Calculated properties

* am-InGaZnO4, O atom (bonded to 1 Ga and 2 Zn; 3.73 Å from the defect) at interstitial H (charge +1; as a hydroxyl; nearest metals Ga at 2.4 Å, Zn at 2.6 Å, Ga at 2.6 Å, Ga at 3.1 Å and Zn at 3.1 Å): r2SCAN meta-GGA (remark: not checked against measurements; a learned potential made the glass; without the cell's charged background, about 0.2 eV higher per unit of positive charge; with the core hole its sign may differ) O 1s binding energy shift in the initial-state approximation, relative to the O mean in the pristine film -0.22 eV, initial-state O 1s core-level binding energy shift relative to the same atom in the defect-free structure -0.04 eV